First-principles data

- SnGe2Te6 in No. 15: MS1 hole mass (harmonic mean over directions) 0.439 m_e
- Cd3ZnS3Se in No. 8: HLE16 hole mass (harmonic mean over directions) 0.676 m_e
- Cu2InAlTe4 in No. 82: PBEsol hole mass (harmonic mean over directions) 0.146 m_e, shear modulus (Hill average) 22.99 GPa, Young's modulus (Hill average) 60.44 GPa, elastic constant C11 74.24 GPa, elastic constant C12 44.66 GPa
- CaSn2Se3 in No. 12: r2SCAN+rVV10 hole mass (harmonic mean over directions) 0.133 m_e